When tetragonal ordered Zr₀.₅Ti₀.₅Ga [P4/mmm, tetragonal] is calculated with DFT (r2SCAN), the interband ε_2 at 3 eV is 17 and the interband ε_2 at 5 eV is 12.
We ran DFT (r2SCAN) on CaZnGe2 [P21/m] and found that its CIE L* is 74, its redness (a*) is 1, its CIE 1976 b* coordinate is -1 and its chroma in the CIE L*a*b* colour space is 2.
We ran DFT (r2SCAN) on orthorhombic USr₂N₃ [Fddd, orthorhombic] and found that its electron band mass is 0.88 m_0.
When LaNbRh2Bi2 [Pmn21] is calculated with r2SCAN shifted to the HSE06 gap, the calculated onset–gap separation (E_onset − E_gap) is 0.25 eV, the photon energy hν at the 10 per micron onset of direct absorption is 1.66 eV, the direct absorption coefficient at 589 nm is 48 per μm and the ideal solar cell efficiency η (thickness L = 0.5 μm, direct absorption) is 25.4 %.